First-principles data

In₅Te₆ in C2/m
functional: r2SCAN+rVV10
volume per atom: 30.4 Å^3/atom

Cd5Zn(OH)S5Cl in P21/m, (001) surface
functional: HSE06, as a correction to r2SCAN+rVV10
IP (HSE06): 7.63 eV
E_vac − E_CBM (HSE06, most stable face): 5.21 eV

Ba₂La₈Al₂Bi₂O₃ in I4/mmm
functional: r2SCAN
volume per atom: 28.9 Å^3/atom

BaCa₄Te₅ in P6₃/mmc, V_{Te}[0]
functional: r2SCAN+rVV10
M_tot(with vacancy) − M_tot(pristine): 0.00 Bohr magnetons

Y₅CuTe₄ in I4/m
functional: r2SCAN+rVV10
calculated E_gap: 0.00 eV

post-perovskite CaPtO₃
functional: r2SCAN
calculated minimum direct band gap: 1.77 eV

SrCa₂AlO₄F in I4/mcm
functional: r2SCAN
ρ_calc: 4.07 g/cm3
ΔE vs. competing phases: 4 meV atom⁻¹
cohesive energy Ec: 5.85 eV/atom

Sr₆Cd₂As₂S₅ in R3̄m
functional: r2SCAN+rVV10
ΔEf: -1.91 eV/atom

CuInSeS in I212121, (101) surface
functional: r2SCAN
surface energy per unit area: 0.47 J m-2

Ni2Cu49Ge6 in R-3, (0001) surface
functional: RPBE
DFT (RPBE) adsorption energy for H*: -0.11 eV
E_ads of OH (RPBE): 0.22 eV
RPBE adsorption energy of H relative to that of OH: -0.33 eV

Mg₉ScZr₈N₁₈ in C2/m
functional: r2SCAN
incompressibility: 188 GPa

Mn3In3TiSbO12 in P213
functional: r2SCAN+U
calculated E_gap: 0.91 eV

K₆Ir₂O₉ in Cm
functional: r2SCAN
relative mass loss Δm/m0 for the first O₂ release step: 2.1 %

AgTa₇S₁₄ in P6₃/m, (0001) surface plane, slab: large
functional: r2SCAN
Ead of F using r²SCAN: 0.88 eV

Ir2TaMo3N3 in P63mc
functional: r2SCAN
rigidity modulus: 174 GPa
modulus of elasticity: 446 GPa

RbNaCa₂I₆ in P3̄1m
functional: HSE06
calculated E_gap: 5.15 eV

TlSc3S5 in C2/m, (100) surface
functional: the study of adsorption in HSE06 (starting from r2SCAN+rVV10's structures)
CO adsorption energy (HSE06): -0.54 eV

Mg₂ZrSn₂Se₈ in P2₁2₁2₁, (0 0 1) surface plane
functional: r2SCAN
surface energy per unit area: 0.21 J m-2

InCl in Ibam
functional: r2SCAN+rVV10
ΔEf: -0.98 eV/atom
experiment: InCl (II): formation enthalpy = -44.5 kcal/mol (298 K)

NaTa₇Sn₂C₆ in P6̄m2
functional: r2SCAN
net magnetization: 0.00 μB per atom

Hg₂Hf₂Zr₂N₃ in P3̄m1
functional: r2SCAN
ΔEf: -1.35 eV/atom

Dy₂O₂(CN₂) in P3̄m1
functional: r2SCAN
volume per atom: 13.8 Å^3/atom

Y₇Cr₈O₂₄ in Cm
functional: r2SCAN
volume per atom: 10.9 Å^3/atom

Rb5Ce2GdS8 in C2/m, (261) surface
functional: r2SCAN+rVV10
ionization energy: 4.35 eV

K2NaSrCaY3Mn4O16 in P-1
functional: r2SCAN
maximum local magnetic moment: 2.39 Bohr magnetons
μ_0M_s: 0.00 T
energy change from FM to the most stable non-FM ordering: -21 meV per magnetic atom

ZnS in P4₂/mnm
functional: r2SCAN+rVV10
ΔEf: -0.92 eV/atom
experiment: ZnS (zinc blende, F-43m): formation enthalpy = -203 kJ/mol (298 K)

Rb2Cu3O4 in C2/m, (100) surface
functional: r2SCAN+U+rVV10
ionization energy: 1.36 eV

K₅Ba₃Bi₄Zr₄O₂₄ in P4̄3m
functional: r2SCAN
ΔEf: -2.34 eV/atom

Sn₂B₂O₇ in C2/m
functional: the study of doping limits (r2SCAN, against HSE06's band edges)
Fermi-level limit for hole doping, measured upward from the top of the valence band: 1.64 eV
upper limit of the Fermi level under n-type doping, measured down from the CBM: -0.60 eV

K₂Li₂CuGaSe₄ in Ibam
functional: the study of doping limits (r2SCAN, against HSE06's band edges)
Fermi-level limit for hole doping, measured upward from the top of the valence band: 0.28 eV
upper limit of the Fermi level under n-type doping, measured down from the CBM: 1.40 eV

Ba₂CuMgO₂SeF in P4/nmm
functional: HSE06+D3
volume per atom: 16.7 Å^3/atom

Cs₈(SH)₄(SeH)₃F in Pm, (1 1 2) surface plane, alternative slab cut
functional: r2SCAN+rVV10
remark: perhaps lowered by a distortion
surface energy per unit area: 0.26 J m-2